DFT results

rev-vdW-DF2 run on NbPtS4 (P2/m, #10) (remark: doubtful: the cell and its end members may not have kept one structure) finished: excess enthalpy over a mechanical mixture of P-3m1 PtS2 and P-3m1 NbS2 = 144.0 meV per atom
r²SCAN run on SrBiAs (Cmcm, #63), (001) face, slab thickness = 4.3 Å finished: theoretical energy band gap = 0.00 eV
AM05 run on PtIn6 (P4/mmm, #123), point defect Pd_Pt, 1 in every 4 substituted finished: electronic density of states near the Fermi level (within about 0.4 eV) = 0.474 states/eV per atom
HSE run on rhombohedral MoB2 finished: electronic density of states near the Fermi level (within about 0.4 eV) = 0.240 states/eV per atom